Q: What does transition-state theory with Eckart tunneling on r2SCAN-D4//ωB97X-D3(BJ) give for the ligand-exchange pathway from SnCl$_{4}$ + BBr$_{3}$ to SnBrCl$_{3}$ + BBr$_{2}$Cl in the gas phase (remark: not checked against measurements; part of the path wasn't followed, so the barrier may be higher)?
A: The log10 of the high-pressure-limit rate constant (cm³ molecule⁻¹ s⁻¹) at 100 °C is -21.7, the log10 of the high-pressure-limit rate constant (cm³ molecule⁻¹ s⁻¹) at 200 °C is -20.3, the log10 of the high-pressure-limit rate constant (cm³ molecule⁻¹ s⁻¹) at 300 °C is -19.3 and the log10 of the high-pressure-limit rate constant (cm³ molecule⁻¹ s⁻¹) at 400 °C is -18.7.

Q: What does HSE06 on r2SCAN geometries give for an O atom (bonded to 2 In and 1 Ga; 3.42 Å from the defect) at interstitial H (charge -1; as a hydroxyl; nearest metals Ga at 2.4 Å, In at 2.5 Å, In at 2.7 Å, In at 2.9 Å and In at 3.0 Å) in amorphous indium-gallium oxide (2:1 In:Ga) (remark: such values missed their lab check; a learned potential made the glass; the structure isn't a minimum in HSE06; it may ionize in a larger cell; metals trap two of the electrons, and in HSE06 such forms are almost never as stable as charge +1)?
A: The oxygen-17 quadrupolar coupling C_Q is 5.15 MHz.